Simulation summary

- bare Ni(111), ordered monolayer of the amine C12H27N (R-NH2 → RNH2*, R = dodecyl), 3.85 molecules per nm², 1 per cell: optB88-vdW on rev-vdW-DF2 geometries (remark: not checked against measurements; uncertain by about 0.2 μB) adsorption-induced change in the spin magnetic moment of the ferromagnetic slab -0.2 μB per molecule